Formula	Space group	Theory	Total magnetic moment per atom [μB/atom]
cubic Ta₃CoGa₂C	Fd3̄m	DFT (r2SCAN)	0.0
orthorhombic Cu₉Ta₁₆O₄₈	Fmmm	DFT (r2SCAN)	0.1